Simulation summary

reaction in water in which HO2⁻ oxidizes the Si–Ge bond of Si(OSiH3)(GeH3)2-GeH3 (a molecular model of SiGe underneath its native oxide), reactants plus 3 explicit H2O, etchant conc. 1 M, multistep oxidative route by ωB97M-V/SMD//B3LYP-D4 (remark: this method missed its lab check) => electronic energy of the reactant complex relative to the isolated reactants -33.0 kJ/mol, ΔE_elec of the intermediate (adduct) vs. separated reactants -68.6 kJ/mol, electronic energy of the second transition state relative to the separated reactants (Ge-O forms, Si-Ge breaks, O-O breaks and H transfer) -44.0 kJ/mol, relative electronic energy of the product complex (separated reactants set to zero) -511.7 kJ/mol
acidic hydrolysis of [B(OH)F2-F]⁻ at the B-F bond by H3O⁺(aq), explicit solvation by 3 extra waters, 1 molar etchant, dissociative channel by ωB97M-V/SMD//B3LYP-D4 (remark: this method missed its lab check) => electronic energy of the reactant complex relative to the isolated reactants -52.9 kJ/mol, electronic energy of the first transition state relative to the separated reactants (B-F breaks and H transfer) 14.6 kJ/mol, electronic energy of the intermediate relative to the separated reactants (with the bond broken and nothing in its place) 14.1 kJ/mol, relative electronic energy of the product complex (separated reactants set to zero) -29.2 kJ/mol